Simulation summary

formula	case	theory	dNN(Au–C) at q = +1 [Å]
β-silicon carbide	Auᵢ defect	DD-RSH-CAM	2.05